Simulation summary

crystal & space group & system & method & distance from the In atom to its nearest neighbour, Te (charge 0) [Å] & displacement of the In atom from the lattice site (charge 0) [Å] \\
\hline
BiSbTe$_{3}$ & P2/m & indium incorporated on the bismuth sublattice, ordered alloy & DD-RSH-CAM & 2.95 & 0.05 \\